Within DFT-r2SCAN, Rb2LiYF6 [Fm-3m, cubic] is found to have a Rb-site Vzz of 0.00 ×10²¹ V/m², a Li-site Vzz of 0.00 ×10²¹ V/m², an Y-site Vzz of 0.00 ×10²¹ V/m², a F-site Vzz of 1.27 ×10²¹ V/m² and a F quadrupolar asymmetry parameter ηQ of 0.00.